Computed values

rhombohedral ScAlO3 [R-3], R3 order with 57% unlike pairs
functional: SevenNet-l3i5+D3(BJ) (machine-learned potential)
E − E(R3c ordering): 21.69 meV per atom